Within LDA, AlInSi2O6 [P312] is found to have an average volume per atom of 13.3 Å³/atom.
Within LDA, CoAg [#166] is found to have an average volume per atom of 13.2 Å³/atom.